[RS-DDH] Mg2Zn3S5 (Imm2, #44): calculated min. direct gap = 4.145 eV
[HSE06@PBE] hexagonal Na3P: calculated min. direct gap = 1.113 eV